DFT results

compound & case & method & remark & initial-state shift in the 2p binding energy of one aluminum atom caused by the defect centered 1.8 Å away [eV] & initial-state shift in the 2p binding energy of one gallium atom caused by the defect centered 1.9 Å away [eV] & initial-state shift in the 1s binding energy of one oxygen atom caused by the defect centered 2.5 Å away [eV] & initial-state shift in the 1s binding energy of one oxygen atom caused by the defect centered 2.7 Å away [eV] & initial-state shift in the 1s binding energy of one oxygen atom caused by the defect centered 2.8 Å away [eV] & initial-state shift in the 1s binding energy of one oxygen atom caused by the defect centered 2.9 Å away [eV] \\
\hline
a-Al2O3 on a-InGaZnO4 & O vacancy with added F (charge +1; 0.9 Å into the amorphous Al2O3 from the interface; nearest its centre are F at 0.0 Å, Al at 1.8 Å and Ga at 1.9 Å) in a stack & PBEsol on HSE06 geometries & atoms' shifts narrowly missed their lab check; one small model of the interface; includes a wider rearrangement of the stack; atoms move off their sites & 0.77 & 0.35 & 0.20 & 0.37 & 1.41 & 0.00 \\